With optB88-vdW, we obtain for Sn4P7N (space group R3, rhombohedral) (remark: doubtful: it includes the strain energy of another functional's geometry) an energy of mixing from SnN2 and SnP2 in the Pa-3 structure of 49.61 meV/atom.